Simulation summary

Within r²SCAN+rVV10, Ca1 H1 I1 S1 (space group P6₃mc) is found to have an avg. Bader vol. (Ca) of 14.4 Å^3, an avg. Bader vol. (H) of 6.5 Å^3, an avg. Bader vol. (S) of 34.8 Å^3 and an avg. Bader vol. (I) of 51.1 Å^3.